DFT results

We ran PET-MAD-S 1.6 (machine-learned potential) on a neutral C interstitial (C_i) in intermetallic AgPb [#221] (Ag-rich limit, 32-atom supercell) and found that its defect formation enthalpy ΔH_f is 2.73 eV.
When a neutral N vacancy (V_N) (site 2 of 6) in scandium indium aluminum nitride (ScIn3Al2N6) [#156] (36-atom cell, chemical potentials of the pure elements) is calculated with PBEsol, the defect formation enthalpy ΔH_f is 2.15 eV.